Calculated properties

At the HSE06 hybrid DFT level, the (101) surface of tetragonal ordered Ba0.25Sr0.75TiO3 (P4/mmm) (terminated by a half-occupied layer of SrO over TiO2, SrO, TiO2 and BaO, from the bulk band edges) shows a CBM depth below vacuum of 2.43 eV.

According to HSE06 hybrid DFT, the (101) surface of tetragonal Ga1 Pt2 Sb1 Ti2 (I-42d) (terminated by TiSb over Pt and TiGa, from the bulk band edges) has a CBM depth below vacuum of 3.29 eV.

At the r2SCAN meta-GGA level, the (11-20) surface of wurtzite AlN (P63mc) (ending in AlN over AlN, from the bulk band edges) shows a CBM depth below vacuum of 1.28 eV. Measurements on AlN (wurtzite, P63mc) find an electron affinity of 1.9 eV (298 K).

At the r2SCAN+rVV10 level, the (001) surface of CsPO2S (P-1) (ending in S over Cs, from the bulk band edges) shows a CBM depth below vacuum of 1.02 eV.

At the HSE06 hybrid DFT level, the (001) surface of Ba4Sn3O10 (Cmce) (ending in half a plane of O over O, from the bulk band edges) shows a CBM depth below vacuum of 2.51 eV.

According to HSE06 hybrid DFT, the (11-1) surface of CuGaSeS (Cc) (ending in S over Ga, from the bulk band edges) has a CBM depth below vacuum of 4.15 eV.

At the HSE06 hybrid DFT level, the (100) surface of Sr2NbMoO6 (C2/m) (ending in 2 O over NbMo, from the bulk band edges) shows a CBM depth below vacuum of 2.52 eV.

According to r2SCAN+rVV10, the (010) surface of MgZnSe2 (Pmc21) (ending in ZnSe over MgSe, from the bulk band edges) has a CBM depth below vacuum of 4.04 eV.